| crystal | space group | functional | computed slope of the minimum direct gap vs. ln(V/V$_{0}$) [eV] | incompressibility K [GPa] |
|---|---|---|---|---|
| RbSn | #142 | r2SCAN | 1.91 | 13.0 |
| Ba$_{4}$Nb$_{2}$O$_{9}$ | #176 | r2SCAN | -0.98 | 79.9 |